CuGeTi2 (P4/mmm, no. 123), (001) plane strained biaxially by +0.5%
functional: PBEsol
near-Fermi-level density of states (DOS, window half-width ≈ 0.2 eV): 1.002 states/eV per atom
average v_F: 2.608 10⁵ m/s
elastic strain energy: 0.299 meV/atom
average in-plane stress (σ_xx + σ_yy)/2 (tensile > 0): 0.581 GPa